Calculated properties

[r2SCAN+U] BiNiO3 [R3c]: magnetization M = 0.20 μB per atom